Calculated properties

Crystal; Case; Theory; Remark; Result
Al(dmap)(CH3)2 adsorbed on Al-terminated NiAl(100); dmap: 1-dimethylamino-2-propoxide; rev-vdW-DF2; "this method missed its lab check; some starts fell apart, so it may be short-lived"; "chemisorption or physisorption energy (negative if bound) -2.24 eV; formation energy with Al(s), CH4(g), H2O(g), NH3(g) and H2(g) as reference species 1.98 eV"
Mo(PF3)6 adsorbed on H-precovered Mo(110) with 4.6 H atoms per nm²; cell cross-section 1.75 nm^2; r2SCAN+rVV10//rev-vdW-DF2; "the same calculation in rev-vdW-DF2 missed its lab check on clean surfaces; a ligand is bound by another atom than usual"; chemisorption or physisorption energy (negative if bound) -1.02 eV
AlCl3 adsorbed on Al/Sc-terminated Al3Sc(111) precovered with 16.4 Al per nm²; 1.16 nm² cell; rev-vdW-DF2; "this method missed its lab check on clean surfaces; the surface itself rearranges; an adsorbed state may be short-lived"; "chemisorption or physisorption energy (negative if bound) -1.84 eV; ΔΔE_ads vs. clean surface (positive = weaker binding) -0.04 eV"
RuCp2 adsorbed on Ru(10-15) precovered with 8.9 O per nm²; cell cross-section 1.69 nm^2; r2SCAN+rVV10//rev-vdW-DF2; "the same calculation in rev-vdW-DF2 missed its lab check on clean surfaces; the layer rearranges into a higher form than its reference, and a lower one may exist; an adsorbate's ring lies on the surface, and has nearly left its metal; the layer has a lower arrangement that the search missed; the search may have missed a lower arrangement of the layer"; chemisorption or physisorption energy (negative if bound) -2.91 eV
SiH3Br adsorbed on the TiSi2 (131) facet terminated by silicon and titanium (C54 structure, a axis shortest, c axis longest); -; RPBE//rev-vdW-DF2; "the same calculation in rev-vdW-DF2 missed its lab check; some starts fell apart, so it may be short-lived"; "chemisorption or physisorption energy (negative if bound) -0.77 eV; formation energy (gas-phase references: SiH4, HBr, H2) -1.45 eV"
SF6 adsorbed on hydroxylated β-Ga2O3(010) with 5.8 terminal OH and 5.8 bridging OH per nm²; molecularly adsorbed at 0.73 per nm²; r2SCAN+rVV10; not checked against measurements; E_slab+ads − E_slab − E_ads,free -0.40 eV
OH on the GaN(0001) surface with three F atoms per four top-layer Ga; molecularly adsorbed at 0.95 per nm²; RPBE-D3//r2SCAN+rVV10; "not checked against measurements; a self-trapped state could be lower; the gap nearly closes, so it's sensitive to the cell and method; the slab has an unscreened polarization field; a bond of the surface opens"; E_slab+ads − E_slab − E_ads,free -1.83 eV
Si2H6 on Ir(111) precovered with C5HF6O2 (hfac) at 1.9 per nm²; 1.61 nm² cell, hfac: hexafluoroacetylacetonate; optB88-vdW//rev-vdW-DF2; "the same calculation in rev-vdW-DF2 missed its lab check on clean surfaces; an adsorbed state may be short-lived; only a state on top of the layer, and a chemisorbed one may have been missed; it may split as it lands"; chemisorption or physisorption energy (negative if bound) -0.49 eV